MgVO3 (P-1) was studied in r2SCAN+U, where its quadrupole coupling size (V) equals 4.76 MHz and its highest NQR line (V) equals 0.989 MHz.
La2AuAl (#11) was studied in r2SCAN, where its field gradient Vzz (Au) equals 31.9 ×10²¹ V/m², its field gradient's asymmetry (Au) equals 0.77, its quadrupole coupling size (Au) equals 423 MHz and its highest NQR line (Au) equals 231 MHz.
OsOBr2 (#71) was studied in r2SCAN+rVV10, where its field gradient Vzz (Os) equals -37.0 ×10²¹ V/m², its field gradient's asymmetry (Os) equals 0.18, its quadrupole coupling size (Os) equals 769 MHz and its highest NQR line (Os) equals 387 MHz.
Ba2Pt2Zn (#71) was studied in r2SCAN, where its field gradient Vzz (Pt) equals 30.2 ×10²¹ V/m² and its field gradient's asymmetry (Pt) equals 0.78.